PuGe3 (space group #123), tungsten-on-plutonium substitution, 1 in 8 / PBEsol (remark: doubtful: the result may have an error that comes from the set-up or the analysis) / ⟨d⟩ from the doped site to its 12 NNs: 2.943 Å
BiMnCa2O6 (space group #12) / HSE06 / calculated energy gap: 0.0 eV
vanadium(IV) oxide (space group #87), (101) surface plane, 8.1 Å film / PBEsol / average DOS within approximately ±0.2 eV of the Fermi level: 0.413 states/eV per atom / spin polarization near the Fermi level: 81.70 % / highest spin moment of any atom: 1.125 μ_B
Fe6Co3Ni3Pt2 (space group Amm2) / r2SCAN / E_f: -0.1 eV per atom
ZnCaAs (space group #12) / HSE06 / calculated energy gap: 0.8 eV
Ir5WTi6 (space group #65), (010) surface plane, 12.9 Å film / PET-OMat-S (machine-learned potential) / surface formation energy: 1.8 J/m2
FeMnTi2 (space group #225) / BEEF-vdW (remark: doubtful: it includes the strain energy of another functional's geometry) / E_f: -0.3 eV per atom
Rb2CaCdF6 (space group Fm-3m), Hg substituting for Cd, 1 in 4 / DD-RSH-CAM / calculated largest energy gap near the Fermi level: 9.976 eV / calculated occupied-unoccupied gap: 9.976 eV
SnPbSSe (space group #8), arsenic-on-selenium substitution (next to 2 Pb and 3 Sn), 1 in 6 / SevenNet-0 (machine-learned potential) (remark: doubtful: it includes the strain energy of another functional's geometry) / energy of substitution: 1.0 eV
Ta2Nb5TiC6 (space group #38) / HSEsol / calculated energy gap: 0.0 eV
Zn3Mg2STe4 (space group #160), (11-20) surface plane, 4.3 Å film / MS0 (remark: doubtful: it includes the strain energy of another functional's geometry) / surface formation energy: 0.3 J/m2
Ag3CuTi4Zr4 (space group #107) / r2SCAN / average DOS within approximately ±0.4 eV of the Fermi level: 0.834 states/eV per atom / frequency of the highest optical mode at Γ in the computed cell: 276.1 cm^-1 / ΔE_mix vs. P4/nmm ZrTiAg and P4/nmm ZrTiCu: 10.54 meV/atom
AgPd3Te (space group #11), (010) surface plane, 4.7 Å film / HISS (remark: doubtful: it includes the strain energy of another functional's geometry) / surface formation energy: 0.8 J/m2
Mo3Nb3CN5 (space group #156), phosphorus-on-carbon substitution, 1 in 4 / PBEsol / energy of substitution: 2.2 eV
GaPt2Ti2Sb (space group #122) / WC / harmonic average of the effective mass of holes over crystal directions: 0.865 m₀
Pd8Fe2Sb (space group #12) / PBEsol / magnetic moment: 0.7 μ_B/atom
NaCl-type gallium(III) nitride, cadmium-on-gallium substitution, 1 in 27 / N12 (remark: doubtful) / total spin magnetic moment of the cell: 0.556 μ_B / highest spin moment of any atom: 0.042 μ_B
Rh3IrY2Ge4 (space group #115) / PBEsol / average DOS within approximately ±0.4 eV of the Fermi level: 0.455 states/eV per atom
Ni3CaSr (space group #156) / LDA / average DOS within approximately ±0.2 eV of the Fermi level: 0.887 states/eV per atom
Co2Fe3 (space group #123), (110) surface plane, 5.9 Å film / r2SCAN / average nearest-neighbor distance: 2.421 Å / film thickness t from the outermost nuclear positions: 4.198 Å / separation of the closest pair of atoms: 2.388 Å
AlSc5N6 (space group #65), (010) surface plane, 19.8 Å film / PBEsol / ionization energy: 3.4 eV
strontium tin oxide (space group #74), rhodium-on-tin substitution, 25% Rh / PBEsol+SOC / total spin magnetic moment of the cell: 0.939 μ_B / highest spin moment of any atom: 0.527 μ_B / maximum absolute local orbital moment: 0.127 μ_B
CdZn3S2Te2 (space group P3m1), (11-20) surface, 10.3 Å film / PBEsol / calculated energy gap: 1.5 eV
Zn2SnAs3 (space group Cc), (010) surface, 6.1 Å film / r2SCAN / average nearest-neighbor distance: 2.472 Å / film thickness t from the outermost nuclear positions: 4.541 Å / separation of the closest pair of atoms: 2.429 Å